First-principles data

According to r2SCAN+rVV10, the reaction O-H* + RuO4 → O-RuO3(OH)* at a full inhibitor layer of octylphosphonic acid (bound by OctPO3H2 + OH* → PC8H18O3* + H2O; 4.1 per nm²), less one molecule per cell, on amorphous SiO2 surface bearing 4.1 OH groups per nm² (slab cell with a surface area of 1.45 nm²) (remark: not checked against measurements; an unconfirmed saddle; one patch of a glass that a learned potential made; the reference layer relaxed to a lower form; the slab has a lower form) has a transition-state energy (relative to the separated reactants) of 0.82 eV, an activation barrier (from the adsorbed state) of 1.43 eV and a shift of the transition-state energy by the inhibitor (inhibited less uninhibited surface, each at its best site) of 0.19 eV.
At the r2SCAN meta-GGA level, O-vacancy defect near the interface of an amorphous Al2O3 film on amorphous InGa3Zn2O8 (z = 4.0 Å into a-InGa3Zn2O8 (z = 0 at interface 1), bonding neighbors: 2 Ga, 1 In) (remark: one site in one model; shallow levels aren't counted; a nearby site is lower; a lower state of another sort isn't counted; a lower structure may be missing) shows a stable charge with the Fermi level at the VBM of amorphous InGa3Zn2O8 of 2 e and a stable charge with the Fermi level at the CBM of amorphous InGa3Zn2O8 of 0.00 e.
According to ωB97M-V/SMD//B3LYP-D4, the second transition state in the aqueous cleavage of the Si-O bond of Si(OSi(OH)3)2F-OSi(OH)3 (a cluster model of SiO2) by acid hydrolysis with H3O⁺ (3 further explicit waters, etchant at 1 mol/L, associative path; at this point: H transfer) has a Si-O Wiberg bond order (bond to the leaving group) of 0.45, an intrinsic atomic orbital charge on the central Si of 1.96 e and an intrinsic atomic orbital charge on the leaving O of -0.90 e.
According to ωB97X-D3(BJ), the reactant complex of the gas-phase ligand exchange Si(CH3)3(N(CH3)2) + SiH2Cl2 → SiCl(CH3)3 + SiH2ClN(CH3)2 (singlet) has an entropy at 298 K and 1 bar relative to the separated reactants of -193.0 J/(mol K) and a total Hirshfeld charge on the first reactant's atoms of 0.19 e.